Calculated properties

gaseous AlMe2Br⁻, doublet, anion of: bromodimethylaluminium | ωB97X-D3(BJ) | Al(center)–C(ligand) distance 2.002 Å | Al-Br internuclear distance 2.424 Å | Br–Al–C angle 106 deg | C–Al–C valence angle 112 deg
transition state for formation of Al(C2H5)2(SiH3) and SiH3CH2CH3 from Al(C2H5)3 and Si2H6 by homogeneous vapor-phase silylation, along the singlet reaction coordinate | ωB97X-D3(BJ) | breaking aluminum–carbon bond distance 2.13 Å | Mayer bond order (MBO) of the Al–C bond being broken 0.51 | r_Si–Si (bond being broken) 2.61 Å | Mayer bond index of the cleaving Si–Si bond 0.56 | forming Al–Si bond length 2.51 Å | MBO(Al···Si) for the bond being formed 0.48